Q: What does r²SCAN give for tetragonal CsO2 (space group I4/mmm) (at 2 GPa)?
A: The length of lattice vector a is 4.259 Å, the c-axis lattice parameter is 7.103 Å, the theoretical density is 4.252 g/cc, the average nearest-neighbour interatomic distance is 1.853 Å and the relative volume change is -7.006 %.
Measurements on CsO2 (I4/mmm) at ambient pressure find a density of 3.77 g/cm³ (292 K, pycnometry in toluene). Measurements on CsO2 (tetragonal, I4/mmm) at ambient pressure find a = 6.293 Å.

Q: What does GGA-PBEsol give for copper manganese antimonide (CuMnSb) (space group I-4m2) (ε_[110] = +2%, uniaxial)?
A: The length of lattice vector a is 4.266 Å, the c-axis lattice parameter is 5.902 Å, the theoretical density is 7.431 g/cc, the average nearest-neighbour interatomic distance is 2.594 Å, the shortest center-to-vertex distance in the Cu coordination polyhedron is 2.594 Å and the distance from copper to the furthest atom in its first coordination sphere is 2.594 Å.

Q: What does PBE+U give for Ca2HfMnO6 (space group Fm-3m)?
A: The length of lattice vector a is 7.857 Å.

Task: estimate the GGA-PBE result for ruthenium cobalt silicide (RuCo4Si10) (space group Immm).
Answer: length of lattice vector a 3.807 Å, unit-cell edge length b 5.502 Å, c-axis lattice parameter 19.05 Å, theoretical density 5.142 g/cc, average nearest-neighbour interatomic distance 2.330 Å and shortest center-to-vertex distance in the Co coordination polyhedron 2.319 Å

Task: estimate the GGA-PBE result for ordered Hf0.25Ti0.75Si2 (space group C222).
Answer: length of lattice vector a 4.871 Å, unit-cell edge length b 8.664 Å, c-axis lattice parameter 8.371 Å, theoretical density 5.140 g/cc, average nearest-neighbour interatomic distance 2.569 Å and shortest center-to-vertex distance in the Si coordination polyhedron 2.557 Å

Task: estimate the GGA-PBEsol result for K2TeCl3Br3 (space group R3m).
Answer: length of lattice vector a 7.347 Å, c-axis lattice parameter 17.81 Å, theoretical density 3.302 g/cc and average nearest-neighbour interatomic distance 2.825 Å

Q: What does GGA-PBE give for Fe3Co5 intermetallic (space group Pmm2) (ε_[001] = -0.75%, uniaxial)?
A: The length of lattice vector a is 2.841 Å, the unit-cell edge length b is 4.005 Å, the c-axis lattice parameter is 7.974 Å, the theoretical density is 8.459 g/cc, the average nearest-neighbour interatomic distance is 2.423 Å and the shortest center-to-vertex distance in the Fe coordination polyhedron is 2.398 Å.

Q: What does r2SCAN+D3(BJ) give for B6N5P (space group P-6m2)?
A: The length of lattice vector a is 2.646 Å, the c-axis lattice parameter is 20.23 Å, the theoretical density is 2.246 g/cc, the average nearest-neighbour interatomic distance is 1.527 Å, the shortest center-to-vertex distance in the B coordination polyhedron is 1.527 Å and the distance from boron to the furthest atom in its first coordination sphere is 1.527 Å.

Q: What does r²SCAN give for Pb3SnZr2O9 (space group Cmmm) (at 12 GPa)?
A: The length of lattice vector a is 5.728 Å, the unit-cell edge length b is 17.20 Å, the c-axis lattice parameter is 4.051 Å, the theoretical density is 8.873 g/cc, the average nearest-neighbour interatomic distance is 2.153 Å and the avg. NN distance at the Sn site (6 neighbors) is 2.004 Å.

Task: estimate the PBE+D3(BJ) result for NbWSe3Te (space group P3m1) ((0001) plane strained biaxially by +0.75%).
Answer: length of lattice vector a 3.412 Å, c-axis lattice parameter 12.94 Å, theoretical density 8.164 g/cc, average nearest-neighbour interatomic distance 2.599 Å, shortest center-to-vertex distance in the Nb coordination polyhedron 2.569 Å and distance from niobium to the furthest atom in its first coordination sphere 2.774 Å

Task: estimate the r²SCAN result for B82 Ni2In.
Answer: length of lattice vector a 4.268 Å, c-axis lattice parameter 5.190 Å, theoretical density 9.418 g/cc, average nearest-neighbour interatomic distance 2.508 Å, shortest center-to-vertex distance in the Ni coordination polyhedron 2.464 Å and distance from nickel to the furthest atom in its first coordination sphere 2.785 Å
When it is measured, a = 4.179, c = 5.131 Å (Ni2In type, β form).

Task: estimate the GGA-PBEsol result for lithium magnesium manganese oxide (LiMg2Mn3O8) (space group R3m) ((0001) plane strained biaxially by -2.4%).
Answer: length of lattice vector a 5.590 Å, c-axis lattice parameter 14.75 Å, theoretical density 4.347 g/cc, average nearest-neighbour interatomic distance 1.901 Å, shortest center-to-vertex distance in the Mn coordination polyhedron 1.880 Å and distance from manganese to the furthest atom in its first coordination sphere 1.939 Å

Task: estimate the GGA-PBE result for Ag3Cu2In intermetallic (space group P-6m2).
Answer: length of lattice vector a 2.966 Å, c-axis lattice parameter 13.41 Å, theoretical density 9.195 g/cc, average nearest-neighbour interatomic distance 2.768 Å, shortest center-to-vertex distance in the In coordination polyhedron 2.786 Å and distance from indium to the furthest atom in its first coordination sphere 2.966 Å

Task: estimate the GGA-PBEsol result for ordered Ga0.5Al0.5P (space group Pmn21) ((001) plane strained biaxially by +1.5%).
Answer: length of lattice vector a 3.916 Å, unit-cell edge length b 7.831 Å, c-axis lattice parameter 5.372 Å, theoretical density 3.199 g/cc, average nearest-neighbour interatomic distance 2.370 Å and shortest center-to-vertex distance in the Al coordination polyhedron 2.375 Å

Q: What does GGA-PBEsol give for CaFe2HfO6 (space group R32) (at 1.5 GPa)?
A: The length of lattice vector a is 5.317 Å, the c-axis lattice parameter is 12.35 Å, the theoretical density is 7.023 g/cc, the average nearest-neighbour interatomic distance is 1.957 Å, the shortest center-to-vertex distance in the O coordination polyhedron is 1.880 Å and the distance from oxygen to the furthest atom in its first coordination sphere is 2.013 Å.

Task: estimate the GGA-PBEsol result for calcium strontium tin oxide (CaSrSn2O6) (space group P4/mmm) (under 6 GPa).
Answer: length of lattice vector a 3.993 Å, c-axis lattice parameter 7.984 Å, theoretical density 6.016 g/cc, average nearest-neighbour interatomic distance 2.157 Å, shortest center-to-vertex distance in the Sr coordination polyhedron 2.823 Å and distance from strontium to the furthest atom in its first coordination sphere 2.847 Å

Q: What does GGA-PBE give for MgCd2S2Se (space group P3m1)?
A: The length of lattice vector a is 4.211 Å, the c-axis lattice parameter is 10.28 Å, the theoretical density is 4.128 g/cc and the average nearest-neighbour interatomic distance is 2.534 Å.

Task: estimate the PBE+D3(BJ) result for W2Mo2S5Se3 (space group P3m1).
Answer: length of lattice vector a 3.198 Å, c-axis lattice parameter 24.70 Å, theoretical density 7.259 g/cc and average nearest-neighbour interatomic distance 2.448 Å

Task: estimate the GGA-PBEsol result for a sheet of Sr2CuO2I2.
Answer: length of lattice vector a 4.002 Å, average nearest-neighbour interatomic distance 2.547 Å and vertical distance between the top and bottom atoms 6.770 Å

Task: estimate the GGA-PBEsol result for AlPb (space group C2/m).
Answer: length of lattice vector a 11.21 Å, unit-cell edge length b 3.335 Å, c-axis lattice parameter 5.454 Å, theoretical density 8.119 g/cc, average nearest-neighbour interatomic distance 2.978 Å and lattice angle β of the conventional cell 110.0 deg

Task: estimate the r²SCAN result for zirconium tungsten molybdenum nitride (ZrW2MoN4) (space group P3m1).
Answer: length of lattice vector a 2.894 Å, c-axis lattice parameter 11.65 Å, theoretical density 12.00 g/cc, average nearest-neighbour interatomic distance 2.183 Å, shortest center-to-vertex distance in the W coordination polyhedron 2.161 Å and distance from tungsten to the furthest atom in its first coordination sphere 2.210 Å

Task: estimate the GGA-PBE result for CuZnSSe (space group P3m1).
Answer: length of lattice vector a 3.813 Å, c-axis lattice parameter 6.535 Å, theoretical density 4.843 g/cc, average nearest-neighbour interatomic distance 2.334 Å, shortest center-to-vertex distance in the S coordination polyhedron 2.299 Å and distance from sulfur to the furthest atom in its first coordination sphere 2.341 Å

Q: What does GGA-PBE give for Ag5CuIn2 intermetallic (space group Pmm2)?
A: The length of lattice vector a is 4.765 Å, the unit-cell edge length b is 5.928 Å, the c-axis lattice parameter is 5.170 Å, the theoretical density is 9.466 g/cc, the average nearest-neighbour interatomic distance is 2.911 Å and the shortest center-to-vertex distance in the Ag coordination polyhedron is 2.891 Å.

Q: What does GGA-PBE give for CsLuSeTe (space group Pmm2)?
A: The length of lattice vector a is 4.519 Å, the unit-cell edge length b is 4.808 Å, the c-axis lattice parameter is 8.691 Å, the theoretical density is 4.524 g/cc and the average nearest-neighbour interatomic distance is 2.965 Å.

Q: What does PBE+D3(BJ) give for TiPBr (space group P3m1) ((0001) plane strained biaxially by -1.5%)?
A: The length of lattice vector a is 3.438 Å, the c-axis lattice parameter is 5.921 Å, the theoretical density is 4.348 g/cc, the average nearest-neighbour interatomic distance is 2.472 Å, the shortest center-to-vertex distance in the Ti coordination polyhedron is 2.373 Å and the distance from titanium to the furthest atom in its first coordination sphere is 2.668 Å.

Q: What does rev-vdW-DF2 give for SnPb4SSe4 (space group I4mm)?
A: The length of lattice vector a is 4.315 Å, the c-axis lattice parameter is 30.50 Å, the theoretical density is 7.574 g/cc, the average nearest-neighbour interatomic distance is 3.016 Å, the shortest center-to-vertex distance in the Pb coordination polyhedron is 2.957 Å and the distance from lead to the furthest atom in its first coordination sphere is 3.169 Å.

Q: What does LDA give for GeSi3C3Sn (space group Pm) ((010) plane strained biaxially by -2.4%)?
A: The length of lattice vector a is 5.496 Å, the unit-cell edge length b is 3.359 Å, the c-axis lattice parameter is 5.715 Å, the theoretical density is 4.905 g/cc, the average nearest-neighbour interatomic distance is 1.944 Å and the shortest center-to-vertex distance in the Ge coordination polyhedron is 2.244 Å.

Task: estimate the GGA-PBE result for ordered Ta0.5Nb0.5Al5 (space group P312) ((0001) plane strained biaxially by +1.5%).
Answer: length of lattice vector a 5.086 Å, c-axis lattice parameter 8.922 Å, theoretical density 4.517 g/cc, average nearest-neighbour interatomic distance 2.795 Å, shortest center-to-vertex distance in the Al coordination polyhedron 2.788 Å and distance from aluminum to the furthest atom in its first coordination sphere 3.009 Å

Q: What does PBE+U give for rubidium calcium nickel fluoride (Rb4CaNi3F12) (space group R-3m)?
A: The length of lattice vector a is 6.108 Å and the c-axis lattice parameter is 30.25 Å.

Task: estimate the GGA-PBE result for Cs2Au2Br5Cl (space group Fmm2) (-1.5% biaxial strain in the (001) plane).
Answer: length of lattice vector a 10.96 Å, unit-cell edge length b 11.59 Å, c-axis lattice parameter 11.28 Å, theoretical density 5.077 g/cc, average nearest-neighbour interatomic distance 2.749 Å and shortest center-to-vertex distance in the Cs coordination polyhedron 3.954 Å

Q: What does GGA-PBE give for Nb2AlC MAX phase (space group P63/mmc) ((11-20) plane strained biaxially by -2%)?
A: The length of lattice vector a is 3.081 Å, the c-axis lattice parameter is 13.66 Å, the theoretical density is 6.537 g/cc, the average nearest-neighbour interatomic distance is 2.325 Å, the shortest center-to-vertex distance in the Al coordination polyhedron is 2.826 Å and the distance from aluminum to the furthest atom in its first coordination sphere is 3.162 Å.
As measured, unstrained Nb2AlC (MAX phase, P63/mmc) has a = 3.1, c = 13.8 Å. As measured, unstrained Nb2AlC (P63/mmc) has a density of 6.34 g/cm³ (polycrystal).

Task: estimate the r²SCAN result for Ru3RhCo2Al6 intermetallic (space group Cmmm) ((001) plane strained biaxially by -0.8%).
Answer: length of lattice vector a 5.796 Å, unit-cell edge length b 17.37 Å, c-axis lattice parameter 2.980 Å, theoretical density 7.591 g/cc, average nearest-neighbour interatomic distance 2.514 Å and shortest center-to-vertex distance in the Co coordination polyhedron 2.496 Å